When Ir(C2H4)2(acac) adsorbed on Ir(211) precovered with 4.4 Al per nm² (1.82 nm² cell, acac: acetylacetonate) is calculated with rev-vdW-DF2 (remark: an adsorbed state may be short-lived), the net charge of the adsorbed species by Bader analysis is -1.95 e.
We ran rev-vdW-DF2 on H₂O on the (110) surface of molybdenum precovered with 1.8 CH₂CHCHCH₂ species per nm² (cell cross-section 1.12 nm^2) (remark: the layer has a lower arrangement that the search missed) and found that its net charge of the adsorbed species by Bader analysis is -0.06 e, its change in surface work function after adsorption is -0.23 eV and its ω_max of the adsorbate (harmonic) is 3535 1/cm.